Task: estimate the r2SCAN meta-GGA result for monoclinic Ca8CuSn2 (C2/m).
Answer: plasma frequency 2.14 eV, rms band velocity at the Fermi level 3.42 ×10⁵ m/s, ρλ 38.7 ×10⁻¹⁶ Ω m², ωp,min 1.56 eV, largest principal plasma frequency 2.67 eV and resistivity scaling figure of merit ρλ for the best axis 25.0 ×10⁻¹⁶ Ω m²

Q: What does r2SCAN meta-GGA give for Ba2ZnAl4Si3 (P-4m2)?
A: The ε″ (interband, 3 eV) is 18 and the ε″ (interband, 5 eV) is 6.0.